ScMn2Al5 [I4/mmm] was studied in DFT (PBEsol), where its plasma energy (carriers by spin, each) equals 2.1 eV, its states at Fermi level (carriers by spin, each) equals 0.16 per eV per atom, its electron phonon coupling lambda (carriers by spin, each) equals 0.17 and its transport electron phonon coupling (carriers by spin, each) equals 0.18.
CuAl2-type Ta2Ni was studied in r2SCAN meta-GGA, where its plasma energy equals 4.0 eV, its root mean square Fermi speed equals 0.34 ×10⁶ m/s, its coupling weighted logarithmic mean phonon energy equals 14 meV, its coupling weighted root mean square phonon energy equals 17 meV, its lambda times mean square phonon energy equals 160 meV² and its phonon energy below which half of lambda lies equals 14 meV.
CuInSn [F-43m] was studied in r2SCAN meta-GGA, where its plasma energy equals 7.6 eV, its root mean square Fermi speed equals 1.18 ×10⁶ m/s, its states of both spins at Fermi level equals 0.34 per eV per atom, its electron phonon coupling lambda equals 0.41, its transport electron phonon coupling equals 0.40 and its phonon energy below which half of the transport coupling lies equals 12 meV.
BaPd2P2 [P4/mmm] was studied in r2SCAN meta-GGA, where its plasma energy equals 4.5 eV, its root mean square Fermi speed equals 0.90 ×10⁶ m/s, its coupling weighted logarithmic mean phonon energy equals 14 meV, its coupling weighted root mean square phonon energy equals 21 meV, its lambda times mean square phonon energy equals 150 meV² and its phonon energy below which half of lambda lies equals 11 meV.